DFT (PBEsol) run on In2AlGaNSb3 in Pmm2 (remark: doubtful: the cell and its end members may not have kept one structure) finished: energy of mixing from In2Al2NSb3 and In2Ga2NSb3 in the Pmm2 structure = 41.20 meV/atom